Simulation summary

Task: estimate the r²SCAN result for Sc3V6C8 in P31m, No. 157.
Answer: ρ 4.98 g/cm³, formation energy ΔEcp relative to the most competing phases 31 meV/atom, cohesion energy 6.57 eV/atom and electronic density of states at the Fermi level N(EF) 0.24 per eV per atom